Relaxed structures from a DFT study of O on C's site at the intrinsic stacking fault on (111) in C (Fd-3m)

They can include metastable forms, forms that only their symmetry keeps from distorting, and reference structures, such as a clean host or a free molecule. Many lattices were held, and may come from another functional. Learned potentials proposed many of the starting structures, and made any amorphous part.

A periodic cell with the fault and a point defect at one site (263 C and 1 O atoms), relaxed in r2SCAN:
264
Lattice="7.5537 -4.3611 0 0 8.7223 0 0 0 22.6721" pbc="T T T"
O 0 8.501 0.138
C 6.294 -2.202 1.5
C 2.517 -0.007 1.513
C 5.035 -0.013 1.516
C 1.261 2.159 1.5
C 3.779 2.172 1.516
C 6.288 2.155 1.529
C 0 4.344 1.516
C 2.52 4.348 1.516
C 5.038 4.354 1.513
C 1.267 6.516 1.529
C 3.776 6.533 1.516
C 0 8.637 1.6
C 3.775 -0.738 2.029
C 6.296 -0.746 2.026
C 0 1.418 1.999
C 2.518 1.441 2.027
C 5.032 1.436 2.036
C 1.258 3.615 2.026
C 3.779 3.623 2.029
C 0.001 5.794 2.038
C 2.522 5.797 2.036
C 5.036 5.802 2.027
C 6.283 3.603 2.056
C 1.272 7.964 2.055
C 3.778 -0.741 3.574
C 6.295 -0.744 3.569
C 0.001 1.43 3.562
C 2.518 1.44 3.571
C 5.034 1.437 3.577
C 1.259 3.617 3.569
C 3.777 3.621 3.574
C 6.286 3.613 3.588
C 0 5.797 3.577
C 2.521 5.798 3.577
C 5.036 5.802 3.571
C 1.269 7.974 3.588
C 5.037 -1.468 4.086
C 1.261 0.711 4.086
C 3.776 0.712 4.088
C 6.295 0.71 4.088
C 0.001 2.889 4.079
C 2.518 2.893 4.086
C 5.031 2.89 4.096
C 1.26 5.071 4.088
C 3.779 5.074 4.088
C 6.293 5.072 4.086
C 0.001 7.25 4.095
C 2.524 7.251 4.095
C 5.037 -1.466 5.629
C 1.259 0.715 5.629
C 3.776 0.715 5.63
C 6.295 0.713 5.629
C 0.001 2.893 5.625
C 2.518 2.895 5.629
C 5.034 2.894 5.634
C 1.26 5.074 5.629
C 3.778 5.076 5.63
C 6.295 5.076 5.629
C 0 7.255 5.633
C 2.521 7.255 5.633
C 6.296 -2.192 6.142
C 2.519 -0.012 6.144
C 5.036 -0.012 6.143
C 1.259 2.169 6.142
C 3.776 2.169 6.145
C 6.294 2.168 6.145
C 0.001 4.348 6.141
C 2.519 4.349 6.143
C 5.036 4.35 6.144
C 1.26 6.529 6.145
C 3.779 6.53 6.145
C 0.001 8.711 6.143
C 6.296 -2.189 7.684
C 2.518 -0.008 7.685
C 5.036 -0.009 7.685
C 1.259 2.172 7.684
C 3.776 2.172 7.686
C 6.295 2.171 7.685
C 0.001 4.352 7.684
C 2.519 4.353 7.685
C 5.037 4.353 7.685
C 1.26 6.532 7.685
C 3.778 6.533 7.685
C 0.001 8.714 7.684
C 3.777 -0.734 8.199
C 6.295 -0.735 8.198
C 0.001 1.446 8.198
C 2.518 1.446 8.199
C 5.036 1.446 8.199
C 1.26 3.627 8.198
C 3.777 3.627 8.199
C 6.295 3.627 8.199
C 0 5.807 8.198
C 2.519 5.807 8.199
C 5.037 5.807 8.199
C 1.259 7.988 8.199
C 3.777 -0.731 9.738
C 6.295 -0.731 9.738
C 0.001 1.449 9.738
C 2.518 1.45 9.738
C 5.036 1.449 9.739
C 1.259 3.63 9.738
C 3.778 3.63 9.738
C 6.295 3.63 9.738
C 0.001 5.81 9.738
C 2.519 5.811 9.738
C 5.037 5.811 9.738
C 1.259 7.991 9.738
C 5.036 -1.457 10.256
C 1.259 0.724 10.256
C 3.777 0.724 10.256
C 6.295 0.723 10.256
C 0.001 2.904 10.256
C 2.518 2.904 10.256
C 5.036 2.904 10.256
C 1.26 5.085 10.256
C 3.778 5.085 10.256
C 6.296 5.085 10.256
C 0.001 7.265 10.256
C 2.519 7.265 10.256
C 6.296 -3.634 11.819
C 2.518 -1.453 11.819
C 5.036 -1.453 11.819
C 1.259 0.728 11.819
C 3.777 0.728 11.819
C 6.296 0.727 11.819
C 0.001 2.908 11.819
C 2.518 2.908 11.819
C 5.037 2.908 11.819
C 1.26 5.089 11.819
C 3.778 5.089 11.819
C 0.001 7.269 11.819
C 5.036 -2.906 12.341
C 1.259 -0.725 12.341
C 3.777 -0.725 12.341
C 6.295 -0.725 12.341
C 0.001 1.456 12.341
C 2.518 1.456 12.341
C 5.037 1.455 12.341
C 1.259 3.636 12.341
C 3.778 3.636 12.341
C 6.296 3.636 12.341
C 0.001 5.817 12.341
C 2.518 5.817 12.341
C 5.036 -2.902 13.904
C 1.259 -0.721 13.903
C 3.777 -0.721 13.903
C 6.295 -0.721 13.904
C 0 1.46 13.904
C 2.518 1.459 13.904
C 5.036 1.459 13.904
C 1.259 3.64 13.904
C 3.778 3.64 13.903
C 6.296 3.64 13.903
C 0.001 5.821 13.904
C 2.518 5.82 13.904
C 6.296 -3.628 14.422
C 2.517 -1.447 14.421
C 5.036 -1.447 14.421
C 1.259 0.733 14.422
C 3.777 0.733 14.421
C 6.296 0.734 14.422
C 0.001 2.915 14.422
C 2.519 2.914 14.421
C 5.037 2.914 14.421
C 1.259 5.095 14.422
C 3.777 5.094 14.421
C 0.001 7.275 14.422
C 6.296 -3.625 15.962
C 2.517 -1.444 15.96
C 5.036 -1.444 15.96
C 1.259 0.736 15.962
C 3.778 0.736 15.961
C 6.295 0.737 15.962
C 0.001 2.918 15.962
C 2.519 2.917 15.96
C 5.038 2.918 15.96
C 1.259 5.098 15.962
C 3.777 5.098 15.961
C 0 7.278 15.962
C 3.774 -2.169 16.472
C 6.296 -2.17 16.475
C 0.001 0.01 16.478
C 2.517 0.01 16.475
C 5.036 0.01 16.475
C 1.259 2.192 16.475
C 3.78 2.192 16.472
C 6.296 2.192 16.477
C 0 4.373 16.477
C 2.518 4.372 16.475
C 5.038 4.371 16.475
C 1.258 6.553 16.477
C 3.772 -2.165 18.009
C 6.294 -2.167 18.014
C 0 0.013 18.021
C 2.518 0.014 18.017
C 5.037 0.013 18.016
C 1.26 2.194 18.014
C 3.783 2.196 18.009
C 6.297 2.195 18.021
C 0 4.376 18.02
C 2.518 4.374 18.016
C 5.037 4.375 18.017
C 1.258 6.556 18.021
C 5.028 -2.889 18.518
C 1.257 -0.712 18.539
C 3.775 -0.713 18.528
C 6.295 -0.714 18.53
C 0.001 1.467 18.533
C 2.527 1.472 18.518
C 5.039 1.467 18.53
C 1.259 3.648 18.53
C 3.78 3.648 18.528
C 6.297 3.649 18.539
C 0 5.833 18.539
C 2.516 5.828 18.53
C 5.022 -2.883 20.048
C 2.533 1.478 20.048
C 1.26 -0.707 20.09
C 3.776 -0.711 20.07
C 6.296 -0.714 20.071
C 0 1.467 20.075
C 5.04 1.467 20.072
C 1.259 3.648 20.071
C 3.779 3.65 20.07
C 6.294 3.654 20.09
C 0 5.832 20.088
C 2.514 5.828 20.071
C 6.278 -3.608 20.584
C 2.517 -1.442 20.591
C 5.031 -1.435 20.58
C 3.784 0.742 20.581
C 6.296 0.737 20.59
C 1.277 0.753 20.584
C 0.001 2.917 20.585
C 2.524 2.926 20.581
C 5.038 2.919 20.59
C 1.259 5.098 20.59
C 3.771 5.103 20.581
C 0 7.3 20.624
C 6.087 -3.505 22.038
C 1.467 0.855 22.039
C 2.514 -1.445 22.131
C 5.022 -1.427 22.126
C 3.803 0.737 22.129
C 6.293 0.715 22.134
C 0.001 2.905 22.126
C 2.532 2.934 22.126
C 5.041 2.916 22.131
C 1.262 5.077 22.134
C 3.752 5.098 22.129
C 0 7.174 22.179
C 3.77 -2.172 22.644
C 6.279 -2.175 22.628
C 2.534 0.018 22.633
C 5.039 0.007 22.644
C 1.276 2.186 22.628
C 3.785 2.19 22.644
C 0 4.352 22.644
C 2.516 4.368 22.644
C 5.021 4.379 22.633
C 6.286 2.154 22.659
C 1.269 6.515 22.659

A periodic cell with the fault and a point defect at one site (263 C and 1 O atoms), relaxed in r2SCAN:
264
Lattice="7.5537 -4.3611 0 0 8.7223 0 0 0 22.6721" pbc="T T T"
C 3.776 -2.18 1.518
C 6.293 -2.184 1.517
C 2.516 0.001 1.518
C 5.038 0.006 1.517
C 1.253 2.163 1.517
C 3.779 2.183 1.516
C 6.307 2.195 1.517
C -0.001 4.358 1.516
C 2.514 4.356 1.517
C 5.038 4.365 1.517
C 1.258 6.543 1.518
C 7.551 -4.359 1.779
C 5.035 -2.906 2.033
C 3.776 -0.725 2.032
C 6.295 -0.728 2.031
C 2.519 1.451 2.03
C 5.041 1.461 2.029
C 1.256 3.626 2.029
C 3.778 3.636 2.031
C 0.003 5.816 2.03
C 2.516 5.815 2.031
C 7.548 -2.914 2.054
C 1.256 -0.725 2.059
C 6.298 3.643 2.054
C 5.034 -2.906 3.578
C 7.55 -2.892 3.602
C 1.275 -0.736 3.602
C 3.778 -0.726 3.577
C 6.294 -0.725 3.577
C 2.519 1.454 3.576
C 5.037 1.456 3.576
C 1.258 3.633 3.576
C 3.775 3.634 3.577
C 6.28 3.63 3.602
C 0.001 5.814 3.576
C 2.518 5.814 3.577
C 6.29 -3.631 4.101
C 2.526 -1.458 4.103
C 5.036 -1.452 4.09
C 7.552 -1.445 4.103
C 1.262 0.729 4.099
C 3.778 0.727 4.089
C 6.295 0.728 4.089
C 2.517 2.907 4.089
C 5.028 2.905 4.103
C 1.259 5.087 4.089
C 3.776 5.088 4.09
C 0 7.265 4.099
C 6.292 -3.633 5.638
C 2.523 -1.456 5.64
C 5.036 -1.453 5.633
C 1.261 0.728 5.637
C 3.777 0.727 5.633
C 6.295 0.728 5.633
C 0 2.913 5.64
C 2.517 2.908 5.633
C 5.031 2.905 5.64
C 1.259 5.088 5.633
C 3.777 5.088 5.633
C 0 7.267 5.637
C 6.294 -2.178 6.15
C 0 0 6.148
C 2.52 0 6.149
C 5.036 0.001 6.146
C 1.259 2.182 6.149
C 3.775 2.18 6.15
C 6.294 2.18 6.149
C 0 4.364 6.15
C 2.518 4.361 6.146
C 5.034 4.361 6.15
C 1.26 6.541 6.149
C 3.779 -2.181 6.15
C 3.779 -2.181 7.689
C 6.295 -2.179 7.689
C 0 0 7.688
C 2.519 0 7.688
C 5.036 0 7.687
C 1.259 2.181 7.689
C 3.776 2.18 7.689
C 6.295 2.18 7.689
C 0 4.363 7.689
C 2.518 4.361 7.687
C 5.035 4.361 7.689
C 1.26 6.541 7.688
C 5.036 -2.907 8.203
C 1.259 -0.727 8.201
C 3.778 -0.727 8.201
C 6.295 -0.726 8.202
C 0 1.454 8.201
C 2.518 1.454 8.202
C 5.036 1.454 8.201
C 1.259 3.635 8.201
C 3.776 3.634 8.202
C 6.295 3.634 8.201
C 0 5.816 8.202
C 2.519 5.815 8.201
C 5.037 -2.907 9.74
C 1.259 -0.727 9.739
C 3.778 -0.727 9.74
C 6.295 -0.726 9.74
C 0 1.454 9.739
C 2.518 1.454 9.74
C 5.036 1.454 9.74
C 1.259 3.635 9.74
C 3.777 3.634 9.74
C 6.295 3.634 9.739
C 0.001 5.815 9.74
C 2.519 5.815 9.74
C 6.296 -3.634 10.257
C 2.519 -1.454 10.257
C 5.036 -1.454 10.257
C 1.259 0.727 10.257
C 3.777 0.727 10.257
C 6.295 0.727 10.257
C 0.001 2.908 10.257
C 2.518 2.907 10.257
C 5.036 2.907 10.257
C 1.26 5.088 10.257
C 3.777 5.088 10.257
C 0.001 7.269 10.257
C 6.296 -3.634 11.818
C 2.519 -1.454 11.818
C 5.037 -1.454 11.818
C 1.26 0.727 11.818
C 3.778 0.727 11.818
C 6.296 0.727 11.818
C 0.001 2.907 11.818
C 2.519 2.907 11.818
C 5.037 2.907 11.818
C 1.26 5.088 11.818
C 3.778 5.088 11.818
C 0.001 7.269 11.818
C 5.037 -2.907 12.34
C 1.26 -0.727 12.339
C 3.778 -0.727 12.339
C 6.296 -0.727 12.34
C 0.001 1.454 12.34
C 2.519 1.454 12.34
C 5.037 1.454 12.34
C 1.26 3.634 12.34
C 3.778 3.634 12.34
C 6.296 3.634 12.34
C 0.001 5.815 12.34
C 2.519 5.815 12.339
C 5.037 -2.908 13.901
C 1.26 -0.727 13.9
C 3.778 -0.727 13.901
C 6.296 -0.727 13.901
C 0.001 1.453 13.901
C 2.519 1.454 13.901
C 5.037 1.454 13.901
C 1.26 3.634 13.901
C 3.778 3.634 13.901
C 6.296 3.634 13.901
C 0.001 5.815 13.901
C 2.519 5.815 13.901
C 6.296 -3.635 14.419
C 2.519 -1.454 14.417
C 5.037 -1.454 14.418
C 1.26 0.727 14.418
C 3.779 0.727 14.418
C 6.296 0.727 14.418
C 0.001 2.907 14.418
C 2.519 2.907 14.418
C 5.037 2.907 14.418
C 1.26 5.087 14.418
C 3.778 5.088 14.418
C 0.001 7.268 14.418
C 6.296 -3.635 15.957
C 2.519 -1.454 15.953
C 5.037 -1.454 15.956
C 1.26 0.727 15.957
C 3.779 0.727 15.956
C 6.297 0.726 15.957
C 0.001 2.906 15.956
C 2.52 2.907 15.957
C 5.038 2.907 15.956
C 1.26 5.087 15.956
C 3.778 5.088 15.956
C 0.001 7.268 15.957
C 3.776 -2.18 16.467
C 6.296 -2.181 16.47
C 0.001 0 16.471
C 2.52 0 16.468
C 5.038 0 16.47
C 1.26 2.18 16.47
C 3.78 2.181 16.469
C 6.296 2.18 16.47
C 0.002 4.359 16.469
C 2.519 4.36 16.47
C 5.037 4.36 16.47
C 1.261 6.54 16.468
C 3.774 -2.179 18.004
C 6.295 -2.181 18.01
C 0.002 -0.001 18.012
C 2.522 0 18.006
C 5.038 0 18.011
C 1.261 2.179 18.011
C 3.781 2.181 18.008
C 6.297 2.18 18.011
C 0.002 4.358 18.008
C 2.519 4.359 18.011
C 5.036 4.362 18.01
C 1.261 6.539 18.006
C 5.028 -2.903 18.514
C 1.264 -0.73 18.517
C 3.779 -0.726 18.522
C 6.297 -0.728 18.525
C 0 1.452 18.527
C 2.524 1.455 18.517
C 5.039 1.454 18.525
C 1.261 3.631 18.525
C 3.779 3.633 18.525
C 6.297 3.635 18.527
C 0.003 5.809 18.517
C 2.518 5.813 18.522
C 5.022 -2.899 20.044
C 1.271 -0.734 20.051
C 3.781 -0.725 20.064
C 6.297 -0.727 20.068
C 0 1.452 20.071
C 2.53 1.456 20.053
C 5.042 1.455 20.068
C 1.261 3.629 20.068
C 3.779 3.633 20.068
C 6.297 3.636 20.071
C 0.004 5.804 20.053
C 2.518 5.81 20.064
C 6.273 -3.622 20.579
C 2.527 -1.459 20.577
C 5.035 -1.448 20.579
C 1.279 0.723 20.557
C 3.785 0.729 20.58
C 6.3 0.728 20.581
C 0.001 2.902 20.584
C 2.52 2.903 20.581
C 5.041 2.91 20.584
C 1.261 5.08 20.579
C 3.771 5.086 20.579
C 0.014 7.253 20.557
C 6.083 -3.512 22.044
C 2.533 -1.462 22.124
C 7.547 -1.471 22.127
C 5.027 -1.429 22.13
C 1.347 0.704 22.067
C 3.796 0.735 22.128
C 6.307 0.736 22.127
C 2.517 2.892 22.127
C 5.048 2.922 22.127
C 1.262 5.068 22.128
C 3.752 5.084 22.13
C 0.064 7.204 22.067
O 0.189 -0.109 22.49
C 3.776 -2.18 22.645
C 6.275 -2.178 22.638
C 2.549 -0.007 22.637
C 5.042 0.019 22.644
C 1.244 2.145 22.643
C 3.785 2.184 22.644
C 6.319 2.212 22.643
C 2.505 4.347 22.644
C 0.001 4.353 22.644
C 5.024 4.377 22.638
C 1.281 6.519 22.637
